| Crystal | Symmetry | Method | Small-sphere absorption in water over the 400–700 nm range [μm²/μm³] | Small-sphere absorption in water over the 700–1350 nm range [μm²/μm³] |
|---|---|---|---|---|
| Ti4CoRh3 | P4/mmm | r²SCAN | 11 | 5.5 |
| Pd3Zn2Al2 | R-3m | r²SCAN | 32 | 3.4 |
| BaMg5Ag2 | Immm | r²SCAN | 23 | 3.6 |
| HfIr$_{2}$ | #12 | r²SCAN | 9.2 | 4.8 |
| NbAuIn$_{2}$ | #123 | r²SCAN | 10 | 5.9 |
| Sr$_{2}$AgAl$_{3}$Ge$_{4}$ | #115 | r²SCAN | 12 | 5.8 |
| ZrAlB$_{4}$ | #191 | r²SCAN | 14 | 7.1 |
| NbNi$_{4}$Ag | #216 | r²SCAN | 12 | 3.4 |
| Rh$_{2}$PtZn$_{3}$ | #164 | r²SCAN | 19 | 7.0 |
| La2Ag5Zn5 | Pmmm | r²SCAN | 28 | 4.6 |
| BaAg$_{2}$Al | #194 | r²SCAN | 40 | 5.5 |
| Mg2Ag8Ga | C2/m | r²SCAN | 20 | 1.5 |